Calculations on LiCdZnInTe4 (I-4) with r2SCAN meta-GGA yield a calculated density of 5.18 g/cm³, a decomposition energy (negative if stable) of 3 meV per atom and an atomisation energy per atom of 2.62 eV atom⁻¹.
With r2SCAN+U, we obtain for Zn7NiO8 (R3m) a shear elastic modulus of 31 GPa and a Young's modulus (Y) of 86 GPa.
Calculations on SbOCl2 (Fddd) with HSE06+D3 yield a calculated Eg (direct) of 2.33 eV, a calculated SOC-corrected band gap of 2.15 eV, a calculated density of 3.90 g/cm³ and a decomposition energy (negative if stable) of 199 meV per atom.
Calculations on Tl2Zn3Te4 (C2/c) with r2SCAN meta-GGA yield a magnetic moment per atom of 0.00 Bohr magnetons per atom.
With r2SCAN+rVV10, we obtain for the (100) facet of In2Te (P4/nmm) a surface energy σ of 0.33 J m-2.
Calculations on Cu3In (I4/mmm) with r2SCAN+rVV10, from the Fermi surface yield a mean plasma energy ħω_p of 9.31 eV.
Calculations on chalcopyrite ZnGeSb2 (I-42d) with G0W0 with spin-orbit coupling yield a calculated band-gap energy of 0.28 eV.
With r2SCAN meta-GGA, we obtain for americium monoxide (Fm-3m) a formation energy from the elements of -2.79 eV atom⁻¹.
With DFT (PBEsol), we obtain for ScZr4B4C3 (P-3m1) a bulk modulus of 223 GPa.
With HSE06 with spin-orbit coupling where it matters, we obtain for magnesium gallate (P2_13) a CBM effective mass of 0.30 m0.
With HSE06 hybrid DFT, we obtain for ZnBe2N2 (R-3m) a volume per atom of 8.9 Å^3/atom.
Calculations on Hf2CO (P4/mmm) with r2SCAN meta-GGA yield a formation energy from the elements of -1.80 eV atom⁻¹.
Calculations on Fe2Co (I4/mmm) with r2SCAN meta-GGA yield a calculated density of 8.22 g/cm³, a decomposition energy (negative if stable) of -1 meV per atom, an atomisation energy per atom of 4.84 eV atom⁻¹ and a density of states at the Fermi level of 0.30 per eV per atom.
With r2SCAN+U, we obtain for Ca8Cr3IrV4O24 (P-1) (remark: the magnetic order is undecided) a magnetic moment per atom of 0.07 Bohr magnetons per atom.
Calculations on AlH2SICl2 (P2_1) with r2SCAN+rVV10 yield a formation energy from the elements of -0.94 eV atom⁻¹.
With AMSET (r2SCAN's bands fitted to HSE06's, with spin-orbit coupling), we obtain for wurtzite aluminum arsenide (P6_3mc) (temperature: 300, bands: hse06, carriers: holes, doping: 19) a p-type Seebeck coefficient S (10¹⁹ cm⁻³, 300 K, AMSET) of 261 uV/K, a (S²σ)_max for hole doping (AMSET, T = 300 K) of 19.6 μW/(cm K²), a (S²σ)_max for hole doping along the highest-PF axis (AMSET, T = 300 K) of 20.1 μW/(cm K²), a p-type power factor anisotropy at 300 K (AMSET, best-axis peak over worst-axis value at the same doping) of 1.1 and a dimensionless figure of merit at 300 K, optimized over hole concentration, for an assumed phonon thermal conductivity of 0.34.